{"formula": "Fe5Co6Al", "case": "(001) film, about 12 Å thick ({110} on the underlying cubic axes)", "xc": "DFT-HSE06", "work function [eV]": 4.90}
{"formula": "Sc2Co3Ga", "sg": "No. 194", "case": "(10-10) facet, 12.9 Å film", "xc": "DFT-r2SCAN", "net moment [μB per atom]": 0.65}
{"formula": "BaEuH2Cl2", "sg": "No. 74", "xc": "B3PW91", "net moment [μB per atom]": 1.17}
{"formula": "Sr2GeAs2", "sg": "No. 14", "xc": "DFT-r2SCAN", "mean distance from Sr to its 7 nearest neighbours [Å]": 3.274}
{"formula": "LaRuSi2", "sg": "P21/m", "case": "(010) surface, 8.2 Å film", "xc": "DFT-PBEsol", "density of states within about 0.2 eV of the Fermi level [states/eV per atom]": 0.585}
{"formula": "famatinite-type Cu3AsSe4", "case": "Ru_Cu (site 2 of 2), 1 in 12", "xc": "r²SCAN+SOC", "remark": "doubtful: it includes the strain energy of another functional's geometry", "substitution energy [eV]": 0.87}
{"formula": "Zr3O", "sg": "No. 182", "case": "Zn_Zr, 1 in 18", "xc": "DFT (LDA)", "remark": "doubtful: it includes the strain energy of another functional's geometry", "substitution energy [eV]": 1.04}
{"formula": "MgZrNb2O8", "sg": "P2", "case": "neutral Nb vacancy (site 2 of 2), 48-atom cell", "xc": "DFT-HSE06", "calculated widest gap near the Fermi level [eV]": 2.182, "calculated gap between filled and empty levels [eV]": 2.182, "net spin moment of the cell [μB]": 5, "largest spin moment on one atom [μB]": 1.299}
{"formula": "Cu2ZrS3", "sg": "No. 12", "xc": "DFT-PBEsol", "volume [Å³ per atom]": 18.1}
{"formula": "Y3Cu2", "sg": "Cmmm", "case": "(100) surface, 6.6 Å film", "xc": "MS0", "work function [eV]": 3.06}
{"formula": "Na2PdCl6", "sg": "No. 148", "xc": "r²SCAN+D3(BJ)", "mean electron mass [electron masses]": 1.83}
{"formula": "kotulskite (PdTe)", "case": "(10-10) facet, 7.2 Å film", "xc": "WC", "remark": "doubtful: it includes the strain energy of another functional's geometry", "surface energy [J/m²]": 0.53}
{"formula": "ordered In0.25Ga0.75P0.25As0.75", "sg": "No. 25", "case": "neutral V_P, 32-atom cell, from the pure elements", "xc": "DFT-PBEsol", "defect formation energy [eV]": 2.59}
{"formula": "IrNiSi4", "sg": "No. 166", "case": "Zn_Si (4-fold site), 1 in 16", "xc": "rev-vdW-DF2", "remark": "doubtful: it includes the strain energy of another functional's geometry", "substitution energy [eV]": 0.40}
{"formula": "EuMgBi2", "sg": "No. 69", "xc": "HSEsol", "calculated band gap [eV]": 0.00}
{"formula": "AgIn5", "case": "thin (010)-oriented layer, about 13 Å thick, with Cd for the outermost In", "xc": "MS0", "remark": "doubtful", "density of states within about 0.2 eV of the Fermi level [states/eV per atom]": 0.406}